monoclinic HfO2(001) after amination, with bridge-bonded NH2 at 3.8 nm⁻² and bridge-bonded OH at 3.8 nm⁻², F atom (bonded to N of the surface) of reacted F2 (split into F (on N) and F (on Hf)), adsorbed at a surface density of 0.95 × 10¹⁴ per cm²
functional: PBEsol ΔSCF on r2SCAN+rVV10 geometries
remark: not checked against measurements; the surface is metastable, as it has a lower form; other products may be lower; less sure, as electrons probably drifted into a level that the hole pulls down
F 1s binding energy minus that of F bonded to F in gaseous F2: -5.42 eV